First-principles data

formula, symmetry, theory, largest paramagnetic-state d-shell local moment at long times [μB], largest instantaneous d-shell magnetic moment [μB], effective mass enhancement
Ba2CoAgC, P4/mmm, PBEsol+DMFT, 0.692, 1.492, 1.768